Crystal, Symmetry, System, Functional, Result
cubic scandium mononitride, -, "cadmium-on-scandium substitution, 1/27 substitution", r²SCAN, lattice constant a 4.508 Å; mean distance from the doped site to its 6 nearest neighbours 2.370 Å; change in volume per atom 0.635 %
Fe15Ni, Pm-3m, "neutral iron-site vacancy (site 4 of 4), Ni-rich limit, 32-atom supercell", r²SCAN+rVV10, defect formation energy 2.20 eV